formula & system & functional & remark & result \\
\hline
low quartz (SiO$_2$) & Cu$_\text{i}$–C$_\text{Si}$, charge +2, C1 symmetry, local vibrational mode: the highest of 2 & RPBE at r2SCAN's lattice & its lab check passed, but had no case like this & harm. freq. 1490 cm-1 \\
diamond cubic Si & O$_\text{i}$–Se$_\text{Si}$, charge 0, Cs symmetry, local vibrational mode: the 2nd highest of 2, mostly of atoms other than the defect's O & r2SCAN & - & harm. freq. 636 cm-1; harmonic frequency calculated in the 64-atom host supercell with one k-point 644 cm-1; harmonic LVM frequency with the defect's ¹⁶O replaced by ¹⁸O 633 cm-1 \\